First-principles data

Task: estimate the HSE06+D3(BJ) result for rhombohedral ordered Ta$_{0.25}$Nb$_{0.75}$Se$_2$ (R3m) (remark: doubtful: the cell and its end members may not have kept one structure).
Answer: energy of mixing ΔE$_{mix}$ (reference states: TaSe$_2$ and NbSe$_2$, both in space group R3m) -7.557 meV atom⁻¹

Task: estimate the HSE06+D3(BJ) result for rhombohedral ordered Ta$_{0.75}$Nb$_{0.25}$Se$_2$ (R3m) (remark: doubtful: the cell and its end members may not have kept one structure).
Answer: energy of mixing ΔE$_{mix}$ (reference states: TaSe$_2$ and NbSe$_2$, both in space group R3m) -8.068 meV atom⁻¹